Calculated properties

Task: estimate the LDA result for Ag2BaSe2SiTe2 (C2).
Answer: electron effective mass 0.17 m_e

Q: What does r²SCAN give for BaBi2Li2SrTe6 (Pm)?
A: The electron effective mass is 0.23 m_e.

Q: What does BLYP+D3(BJ) give for RbMgAuTe2 (Cmme)?
A: The electron effective mass is 0.33 m_e.

Task: estimate the LDA result for Ag2CsRbS6 (C2).
Answer: electron effective mass 0.32 m_e